Formula  Space group  Functional  Magnetic moment per atom [μ_B/atom]
gillespite II (FeBaSi4O10)  -  r2SCAN+U  0.2
tetragonal VMnLiF6  P42nm  r2SCAN+U  0.0
rhombohedral Co2HgCsBr8  R-3  r2SCAN+U+rVV10  0.0
cubic Ni4ZrSb  F-43m  r²SCAN  0.2
tetragonal Mn2Zr3Mg  P4/mmm  r²SCAN  0.9
NaNiH3  Pm-3m  r²SCAN  0.0
tetragonal Ni9FeSb2  P4/mmm  r²SCAN  0.0
rhombohedral ordered KMg0.5Zn1.5F6  R-3m  r²SCAN  0.1
trigonal PaRb2Cl6  P-3m1  r2SCAN+rVV10  0.1
hexagonal In6Ba5  P-6m2  r²SCAN  0.1
tetragonal Co2NiF6  P42/mnm  r2SCAN+U  0.0
Hf2Co3Ir  R-3m  r²SCAN  0.7
Cr2Ni6Pt  C2/m  r²SCAN  0.0
cubic Co20W3B6  Fm-3m  r²SCAN  0.7
monoclinic TiCoBi2O6  Pm  r2SCAN+U  0.0
tetragonal Cu4Pd5Fe  P4/mmm  r²SCAN  0.4
LaFe6Ga6  Immm  r²SCAN  1.1
orthorhombic SnRh6Nb5  Cmmm  r²SCAN  0.0
Ni2MnSe3  P21/m  r2SCAN+rVV10  0.0
ScCo4Cu  F-43m  r²SCAN  1.0
cubic TiMn2Si  Fm-3m  r²SCAN  0.5
monoclinic FeMgCl5  C2/c  r2SCAN+U+rVV10  0.0
Li2MnV2S6  C2/m  r²SCAN  0.6
triclinic C18H32MnN2O8P2  P-1  r2SCAN+rVV10  0.1